Calculated properties

amorphous oxide of In and Ga in the atomic ratio 1:2, O atom (bonded to 1 In and 2 Ga; 2.66 Å from the defect) at an O vacancy (charge +2; the missing O was bonded to 3 Ga; nearest metals Ga at 2.1 Å, Ga at 2.4 Å, Ga at 2.5 Å, In at 3.2 Å and Ga at 3.3 Å) by LAK on r²SCAN geometries (remark: such values missed their lab check; a learned potential made the glass) -> quadrupole coupling C_Q of ¹⁷O 5.04 MHz
amorphous oxide of In and Ga in the atomic ratio 1:5, O atom (bonded to 1 In and 2 Ga; 2.88 Å from the defect) at an O vacancy holding one H (charge +1; as H on metal; the missing O was bonded to 3 Ga; nearest metals Ga at 1.9 Å, Ga at 2.1 Å, Ga at 2.4 Å, Ga at 3.4 Å and Ga at 3.6 Å) by LAK on r²SCAN geometries (remark: such values missed their lab check; a learned potential made the glass; includes a lasting rearrangement of the glass) -> quadrupole coupling C_Q of ¹⁷O 5.95 MHz
Mo in Im-3m, Si_Mo + N_i defect complex, 108-site supercell, pair separation 3.53 Å, 2 common host neighbors, N coordinated by 6 Mo by PBEsol on rescaled r²SCAN geometries (remark: not checked against measurements; the interaction reaches far, so further shells and periodic images may matter) -> binding energy (positive if they attract) 0.110 eV
wurtzite GaN in P63mc, Fe on Ga's site next to In on Ga's site, charge +1, spin 2, about Cs symmetry, nucleus: Fe with 4 N at 1.89 to 1.94 Å, part of the defect and with the most spin by HSE06 (remark: transition-metal guests' couplings missed their lab check; the orbital term is left out, and may be large) -> principal ⁵⁷Fe hyperfine value (smallest in size) -12.7 MHz, principal ⁵⁷Fe hyperfine value (middle in size) -14.9 MHz, principal ⁵⁷Fe hyperfine value (largest in size) -15.3 MHz, core-polarization part of the isotropic ⁵⁷Fe hyperfine coupling -31.1 MHz
transition state for gas-phase ligand exchange between RhH(CO)4 and Ga(CH3)3 to give Rh(CH3)(CO)4 and GaH(CH3)2, on the S = 0 spin surface by ωB97X-D3(BJ) -> Ga-H distance (forming bond) 1.65 Å, Ga-H Mayer bond order (forming bond) 0.67
amorphous Ga-Zn oxide (Ga:Zn = 1:2), O atom (bonded to 1 Ga and 3 Zn at 1.86 to 2.19 Å), defect-free, quenched sample 7 by r²SCAN with semicore states (remark: such values missed their lab check; a learned potential made the glass; the sign means little, as η is near 1) -> quadrupole coupling C_Q of ¹⁷O 3.16 MHz
H2 adsorbed on Ir(111) precovered with 7.8 NH per nm², 1.03 nm² cell by r²SCAN+rVV10//rev-vdW-DF2 (remark: the same calculation in rev-vdW-DF2 missed its lab check on clean surfaces; the layer rearranges into a lower form than its reference) -> adsorption energy (negative if bound) -0.13 eV, change in adsorption energy from the clean surface (positive if weaker) -0.08 eV
Ru(10-10) slab, initially bare, with Br surface coverage of 4.4 atoms per square nanometre, reaction 1/2 Br2(g) → Br(surface), 0.92 nm² surface cell by RPBE//r²SCAN+rVV10 (remark: r2SCAN+rVV10 missed its lab check; r2SCAN+rVV10's magnetism here may be an artefact) -> mean reaction energy (from zero up to this coverage) -2.06 eV, mean reaction energy (from 2.2 per nm² up to this coverage) -2.07 eV
monoclinic HfO2 in P2_1/c, S-Si pair (S_O–Si_Hf), charge +1, spin 1/2, on the O site with 4 Hf at a mean 2.20 Å, about C1 symmetry, nucleus: Hf with 6 O at 1.99 to 2.22 Å and 1 S at 2.57 Å, 2.57 Å from the atom with the most spin by r²SCAN on HSE06 geometries (remark: this charge is never the stable one; the isotropic part lacks core polarization) -> isotropic ¹⁷⁷Hf hyperfine coupling a 5.75 MHz, axial ¹⁷⁷Hf hyperfine coupling b (A∥ = a + 2b) 4.40 MHz
(0001) surface of β-Si3N4 terminated by F (6.0 nm⁻²) and NH (6.0 nm⁻²), etch step (*N)SiF3 + HF(g) + H2O(g) → *NH + H2O(g) + SiF4(g) (HF breaking the last Si-N back bond, with H2O as the proton's relay; once the site has reacted with 2 HF), 1.50 nm² surface cell by HSE06-D3(BJ)//r²SCAN+rVV10 with a CCSD(T) cluster correction (remark: r2SCAN+rVV10 missed its lab check on barriers) -> activation barrier (from the adsorbed state) 1.46 eV, transition-state energy (relative to the separated reactants) 0.58 eV, reverse barrier (from the adsorbed products) 2.07 eV
cubic Y2O3 in Ia-3, Al on Y's site next to a vacancy of O, charge +1, spin 1/2, on the Y site with 6 O at a mean 2.28 Å, about C1 symmetry, nucleus: O with 4 Y at 2.20 to 2.36 Å, 6.09 Å from the atom with the most spin by DD-PBE0 on HSE06 geometries -> isotropic ¹⁷O hyperfine coupling a -10.1 MHz, axial ¹⁷O hyperfine coupling b (A∥ = a + 2b) -1.41 MHz, quadrupole coupling eQVzz/h of ¹⁷O -0.76 MHz, net spin on the atom (in its Voronoi cell) 0.010 electrons
SiCl4 adsorbate on the NiSi(111) slab with mixed Ni–Si termination and a pre-existing adlayer of 6.9 CO units per nm², surface cell area 1.16 nm² by RPBE//rev-vdW-DF2 (remark: the same calculation in rev-vdW-DF2 missed its lab check on clean surfaces; the surface itself rearranges) -> adsorption energy (negative if bound) 0.41 eV, change in adsorption energy from the clean surface (positive if weaker) 0.17 eV
bare C54-TiSi2(001), C atom (bonded to 3 H and C; one of 6 alike) of intact adsorbed SiH2(NHtBu)2, coverage 0.64 per nm² by RPBE ΔSCF on r²SCAN+rVV10 geometries (remark: not checked against measurements; the thin slab distorts; the surface is metastable, as it has a lower form; at best metastable, as a reacted form is lower; the hole is probably overscreened in this small cell) -> core-level C 1s binding-energy shift (relative to C bonded to 3 H and C in gaseous SiH2(NHtBu)2, after adding the adsorbate-free surface's work function) -1.02 eV
the product complex of the gas-phase protolysis MnCp2 + CH3OH → Mn(CH3O)Cp + CpH, sextet by PW6B95-D3(BJ)//ωB97X-D3(BJ) (remark: not checked against measurements; a ground state's spin is unsure) -> enthalpy at 298 K relative to the separated reactants 14.0 kJ/mol
lateral Pd diffusion within the coincidence-lattice interface of Ir(111) on Ti-terminated TiN(111), 16:13 coincidence cell, rotation angle 13.9°, TiN strained by 0.8% and 0.8% by RPBE (remark: the same calculation in r2SCAN missed its lab check; an idealized interface; metastable, as the host can rebuild around the defect) -> activation energy including any defect formation (along [-101]) 3.44 eV, activation energy including any defect formation (along [1-21]) 3.44 eV, activation energy in the easiest direction minus the bulk's -0.48 eV, activation energy in the easiest direction minus the bulk's, plus the segregation energy -0.73 eV
hydroxylated α-cristobalite SiO2(101) with 4.9 single silanols per nm², reaction O-SbCl2* + H2S → O-SbCl(SH)* + HCl (co-reactant's ligand exchange; following O-H* + SbCl3 → O-SbCl2* + HCl; the grafted Sb is bonded to one O of the surface), 1.63 nm² surface cell by ωB97M-V//r²SCAN+rVV10 (remark: r2SCAN+rVV10 missed its lab check on barriers; a higher saddle may lie on the way) -> activation barrier (from the adsorbed state) 0.91 eV, transition-state energy (relative to the separated reactants) 0.48 eV, reverse barrier (from the adsorbed products) 0.26 eV, overall barrier (largest rise from any state to a later one, desorption included) 0.91 eV